Computed values

Sn_Mo in MoSi2(10-11) (hexagonal, Si termination, site depth 1.2 Å), Sn relaxes off the site
functional: rev-vdW-DF2
remark: this method missed its lab check on pure metals
substitutional defect formation energy with chemical potentials from solid α-Sn and solid Mo: 1.60 eV
energy change on moving the impurity to this site from an equivalent site 4.6 Å below the surface: -3.54 eV

Ti in place of one Si atom in the top plane of the Si-terminated C49-TiSi2(021) surface, axes a < c < b
functional: RPBE on rescaled rev-vdW-DF2 geometries
remark: the same calculation in rev-vdW-DF2 missed its lab check on pure metals; the real surface would probably be partly covered by its own adatoms; metastable, as the impurity lies lower away from the site
substitution energy of Ti for Si relative to bulk Ti and bulk Si: 0.74 eV
energy change on moving the impurity to this site from an equivalent site 5.4 Å below the surface: 0.15 eV